Calculated properties

Task: estimate the r²SCAN+rVV10 result for CsBr4Cl (I41/amd).
Answer: valence-band separation Ev1 − Ev2 0.00 eV

Q: What does r²SCAN give for Li₃Tb₂YS₆ (C2/m, no. 12)?
A: The valence-band separation Ev1 − Ev2 is 0.08 eV.

Q: What does r²SCAN give for CsIn(CO₃)₂ (R-3, no. 148)?
A: The valence-band separation Ev1 − Ev2 is 0.01 eV.

Q: What does r²SCAN+rVV10 give for Fr₂MgTe₂ (Ibam, no. 72)?
A: The valence-band separation Ev1 − Ev2 is 0.13 eV.

Task: estimate the r²SCAN+rVV10 result for CsK₃ZnSb₂ (P6₃/mmc, no. 194).
Answer: valence-band separation Ev1 − Ev2 0.00 eV

Task: estimate the r²SCAN result for Fr₃(B₁₂H₁₂)I (R-3m, no. 166).
Answer: valence-band separation Ev1 − Ev2 0.00 eV

Q: What does r²SCAN give for Ca₄GeN₄ (P2₁/c, no. 14)?
A: The valence-band separation Ev1 − Ev2 is 0.00 eV.

Q: What does r²SCAN+rVV10 give for C₄H₁₁NO₃S (P2₁/c, no. 14)?
A: The valence-band separation Ev1 − Ev2 is 0.00 eV.

Task: estimate the r²SCAN result for KDyGe₂O₆ (C2/c, no. 15).
Answer: valence-band separation Ev1 − Ev2 0.03 eV

Q: What does r²SCAN+rVV10 give for CsLiTlSb (R3m)?
A: The valence-band separation Ev1 − Ev2 is 0.49 eV.

Task: estimate the r²SCAN+rVV10 result for Cd₃ZnCl₈ (R-3m, no. 166).
Answer: valence-band separation Ev1 − Ev2 0.00 eV

Q: What does r²SCAN give for KCaVO₄ (Cmcm, no. 63)?
A: The valence-band separation Ev1 − Ev2 is 0.00 eV.

Task: estimate the r²SCAN result for Li3YSe3 (R-3).
Answer: valence-band separation Ev1 − Ev2 0.07 eV

Q: What does r²SCAN+rVV10 give for Cs₆O₂Te (P31m, no. 157)?
A: The valence-band separation Ev1 − Ev2 is 0.00 eV.

Q: What does r²SCAN give for NaNbSeS (P6₃mc, no. 186)?
A: The valence-band separation Ev1 − Ev2 is 0.54 eV.

Task: estimate the r²SCAN+rVV10 result for C16H12F5NO2 (P21).
Answer: valence-band separation Ev1 − Ev2 0.00 eV

Q: What does r²SCAN+rVV10 give for Ba₃TeS₂ (Immm, no. 71)?
A: The valence-band separation Ev1 − Ev2 is 0.07 eV.

Q: What does r²SCAN+rVV10 give for TlSnBrF₂ (P2₁/m, no. 11)?
A: The valence-band separation Ev1 − Ev2 is 0.21 eV.

Q: What does r²SCAN+rVV10 give for Cs3GaP2 (P21/c)?
A: The valence-band separation Ev1 − Ev2 is 0.00 eV.

Task: estimate the r²SCAN result for La₂CdO₄ (C2/m, no. 12).
Answer: valence-band separation Ev1 − Ev2 0.02 eV

Q: What does r²SCAN+rVV10 give for SrLa₂Te₄ (Cmcm, no. 63)?
A: The valence-band separation Ev1 − Ev2 is 0.09 eV.

Q: What does r²SCAN+rVV10 give for C24H18Cl4N2O8 (P-1)?
A: The valence-band separation Ev1 − Ev2 is 0.72 eV.

Task: estimate the r²SCAN+rVV10 result for TlCu2Br3 (Cmcm).
Answer: valence-band separation Ev1 − Ev2 0.03 eV

Task: estimate the r²SCAN+rVV10 result for C₁₅H₁₈Cl₂S₂ (C2/c, no. 15).
Answer: valence-band separation Ev1 − Ev2 0.00 eV